{"compound": "Mg3ZnO4", "space_group": "Pmmm, orthorhombic", "system": "CB electrons", "method": "r2SCAN+SOC", "absolute Seebeck coefficient S(T = 900 K) at doping level N = 1e+18 cm⁻³ [uV/K]": -498, "absolute Seebeck coefficient S(T = 900 K) at doping level N = 1e+19 cm⁻³ [uV/K]": -302, "absolute Seebeck coefficient S(T = 900 K) at doping level N = 1e+20 cm⁻³ [uV/K]": -128}
{"compound": "K2P3", "space_group": "Fmmm, orthorhombic", "system": "CB electrons", "method": "r2SCAN+SOC", "remark": "The undoped crystal's own electrons and holes change the coefficient by 10 μV/K or more up to 10¹⁸ per cm³ at 900 K, and the second set's often at heavier doping and lower temperature too. Those values hang on the gap, and on giving electrons and holes the same relaxation time. r2SCAN usually makes a gap too narrow. HSE06 gives these bands a gap of 1.28 eV", "absolute Seebeck coefficient S(T = 900 K) at doping level N = 1e+18 cm⁻³ [uV/K]": -467, "absolute Seebeck coefficient S(T = 900 K) at doping level N = 1e+19 cm⁻³ [uV/K]": -462, "absolute Seebeck coefficient S(T = 900 K) at doping level N = 1e+20 cm⁻³ [uV/K]": -278, "absolute Seebeck coefficient S(T = 900 K) at doping level N = 1e+21 cm⁻³ [uV/K]": -144}
{"compound": "PbSnTe2", "space_group": "P4/mmm, tetragonal", "system": "free holes", "method": "HSE06+SOC", "absolute Seebeck coefficient S(T = 900 K) at doping level N = 1e+18 cm⁻³ [uV/K]": 27, "absolute Seebeck coefficient S(T = 900 K) at doping level N = 1e+19 cm⁻³ [uV/K]": 60, "absolute Seebeck coefficient S(T = 900 K) at doping level N = 1e+20 cm⁻³ [uV/K]": 168, "absolute Seebeck coefficient S(T = 900 K) at doping level N = 1e+21 cm⁻³ [uV/K]": 101}
{"compound": "Mg3TeSe2", "space_group": "Cc, monoclinic", "system": "CB electrons", "method": "r2SCAN+SOC", "absolute Seebeck coefficient S(T = 900 K) at doping level N = 1e+18 cm⁻³ [uV/K]": -472, "absolute Seebeck coefficient S(T = 900 K) at doping level N = 1e+19 cm⁻³ [uV/K]": -283, "absolute Seebeck coefficient S(T = 900 K) at doping level N = 1e+20 cm⁻³ [uV/K]": -154}
{"compound": "Ge2Ta2O7", "space_group": "Cmc21", "system": "electrons", "method": "r2SCAN+SOC", "absolute Seebeck coefficient S(T = 900 K) at doping level N = 1e+18 cm⁻³ [uV/K]": -654, "absolute Seebeck coefficient S(T = 900 K) at doping level N = 1e+19 cm⁻³ [uV/K]": -456, "absolute Seebeck coefficient S(T = 900 K) at doping level N = 1e+20 cm⁻³ [uV/K]": -263, "absolute Seebeck coefficient S(T = 900 K) at doping level N = 1e+21 cm⁻³ [uV/K]": -103}
{"compound": "hexagonal YInO3", "space_group": "P63cm, hexagonal", "system": "free holes", "method": "HSE06+SOC", "absolute Seebeck coefficient S(T = 900 K) at doping level N = 1e+18 cm⁻³ [uV/K]": 838, "absolute Seebeck coefficient S(T = 900 K) at doping level N = 1e+19 cm⁻³ [uV/K]": 639, "absolute Seebeck coefficient S(T = 900 K) at doping level N = 1e+20 cm⁻³ [uV/K]": 441, "absolute Seebeck coefficient S(T = 900 K) at doping level N = 1e+21 cm⁻³ [uV/K]": 243}
{"compound": "Ba2AuAs", "space_group": "Fm-3m, cubic", "system": "free holes", "method": "r2SCAN+SOC", "remark": "The undoped crystal's own electrons and holes change the coefficient by 10 μV/K or more up to 10¹⁸ per cm³ at 600 K and up to 10¹⁹ at 900 K, and the second set's often at heavier doping and lower temperature too. Those values hang on the gap, and on giving electrons and holes the same relaxation time. r2SCAN usually makes a gap too narrow. HSE06 gives these bands a gap of 0.86 eV", "absolute Seebeck coefficient S(T = 900 K) at doping level N = 1e+18 cm⁻³ [uV/K]": 28, "absolute Seebeck coefficient S(T = 900 K) at doping level N = 1e+19 cm⁻³ [uV/K]": 480, "absolute Seebeck coefficient S(T = 900 K) at doping level N = 1e+20 cm⁻³ [uV/K]": 336, "absolute Seebeck coefficient S(T = 900 K) at doping level N = 1e+21 cm⁻³ [uV/K]": 155}
{"compound": "Sr2CaP2", "space_group": "Cmc21, orthorhombic", "system": "free holes", "method": "r2SCAN+SOC", "absolute Seebeck coefficient S(T = 900 K) at doping level N = 1e+18 cm⁻³ [uV/K]": 685, "absolute Seebeck coefficient S(T = 900 K) at doping level N = 1e+19 cm⁻³ [uV/K]": 487, "absolute Seebeck coefficient S(T = 900 K) at doping level N = 1e+20 cm⁻³ [uV/K]": 292, "absolute Seebeck coefficient S(T = 900 K) at doping level N = 1e+21 cm⁻³ [uV/K]": 120}
{"compound": "Y2Se3", "space_group": "C2/m, monoclinic", "system": "free holes", "method": "HSE06+SOC", "absolute Seebeck coefficient S(T = 900 K) at doping level N = 1e+18 cm⁻³ [uV/K]": 631, "absolute Seebeck coefficient S(T = 900 K) at doping level N = 1e+19 cm⁻³ [uV/K]": 434, "absolute Seebeck coefficient S(T = 900 K) at doping level N = 1e+20 cm⁻³ [uV/K]": 243, "absolute Seebeck coefficient S(T = 900 K) at doping level N = 1e+21 cm⁻³ [uV/K]": 96}
{"compound": "C6H6KNaO7", "space_group": "P-1, triclinic", "system": "CB electrons", "method": "HSE06+SOC", "remark": "The electrons are so heavy that they may hop rather than move in bands, which the calculation assumes", "absolute Seebeck coefficient S(T = 900 K) at doping level N = 1e+18 cm⁻³ [uV/K]": -799, "absolute Seebeck coefficient S(T = 900 K) at doping level N = 1e+19 cm⁻³ [uV/K]": -600, "absolute Seebeck coefficient S(T = 900 K) at doping level N = 1e+20 cm⁻³ [uV/K]": -402, "absolute Seebeck coefficient S(T = 900 K) at doping level N = 1e+21 cm⁻³ [uV/K]": -205}
{"compound": "Ag3SiF7", "space_group": "Cm", "system": "electrons", "method": "HSE06+SOC", "absolute Seebeck coefficient S(T = 900 K) at doping level N = 1e+18 cm⁻³ [uV/K]": -574, "absolute Seebeck coefficient S(T = 900 K) at doping level N = 1e+19 cm⁻³ [uV/K]": -376, "absolute Seebeck coefficient S(T = 900 K) at doping level N = 1e+20 cm⁻³ [uV/K]": -189}
{"compound": "ZrSn2Se4", "space_group": "Pbam, orthorhombic", "system": "free holes", "method": "r2SCAN+SOC", "remark": "The undoped crystal's own electrons and holes change the coefficient by 10 μV/K or more up to 10¹⁸ per cm³ at 600 K and up to 10¹⁹ at 900 K, and the second set's often at heavier doping and lower temperature too. Those values hang on the gap, and on giving electrons and holes the same relaxation time. r2SCAN usually makes a gap too narrow. HSE06 gives these bands a gap of 0.99 eV", "absolute Seebeck coefficient S(T = 900 K) at doping level N = 1e+18 cm⁻³ [uV/K]": 44, "absolute Seebeck coefficient S(T = 900 K) at doping level N = 1e+19 cm⁻³ [uV/K]": 353, "absolute Seebeck coefficient S(T = 900 K) at doping level N = 1e+20 cm⁻³ [uV/K]": 257, "absolute Seebeck coefficient S(T = 900 K) at doping level N = 1e+21 cm⁻³ [uV/K]": 96}